DFT results

defect chalcopyrite zinc aluminum telluride
functional: DFT-r2SCAN
lattice thermal conductivity at 300 K, averaged over x, y and z: 6.459 W m⁻¹ K⁻¹
basal-plane (⊥ c) lattice thermal conductivity at T = 300 K: 6.225 W m⁻¹ K⁻¹
c-axis κ_lat at 300 K: 6.928 W m⁻¹ K⁻¹
κ_l,avg (300 K, no isotope scattering): 6.677 W m⁻¹ K⁻¹

MnFe₂ZnN in P4/mmm
functional: DFT-HSE06
remark: without LO-TO splitting
highest Γ-point phonon frequency: 709 cm⁻¹